{"compound": "Ru(0001) with one hcp-bound O atom per four top-layer Ru atoms (2×2 periodicity)", "system": "surface Ru atom (bonded to O and 9 Ru, and to Ti of the adsorbate; 1.2 Å below the adsorbate-free surface's top heavy atom) beside intact adsorbed TiBr4, at a coverage of 0.99/nm²", "method": "PBEsol ΔSCF on r2SCAN+rVV10 geometries", "remark": "its lab check passed, but had no case like this; partly dissociated, with a bond stretched by over 18%; at best metastable, as a reacted form is lower; a bond of the surface opens", "Ru 3d5/2 BE (vs. EF, one-point calibration to experiment) [eV]": 279.84, "Ru 3d5/2 binding energy shift relative to the substrate peak [eV]": -0.15}